{"formula": "the reaction RuO3(OH)* → RuO3* + OH* on Ru(10-15)", "xc": "harmonic transition-state theory on optB88-vdW//rev-vdW-DF2", "remark": "the same calculation in rev-vdW-DF2 missed its lab check on barriers", "log10 k_fwd (s⁻¹) at 200 °C": 10.5, "log10 k_fwd (s⁻¹) at 300 °C": 11.0, "log10 k_fwd (s⁻¹) at 400 °C": 11.4, "log10 of the reverse rate constant in s⁻¹ at 300 °C, per site at unit coverages": 4.9}
{"formula": "CHC(ads) → C2(ads) + H(ads) on the Rh(111) surface", "xc": "harmonic transition-state theory on optB88-vdW//rev-vdW-DF2", "remark": "the same calculation in rev-vdW-DF2 missed its lab check on barriers", "log10 k_fwd (s⁻¹) at 200 °C": 0.2, "log10 k_fwd (s⁻¹) at 300 °C": 2.6, "log10 k_fwd (s⁻¹) at 400 °C": 4.2, "log10 of the reverse rate constant in s⁻¹ at 300 °C, per site at unit coverages": 6.9}